Calculations on InScYN3 (P3m1, #156) with WC yield a calculated smallest direct gap of 1.994 eV.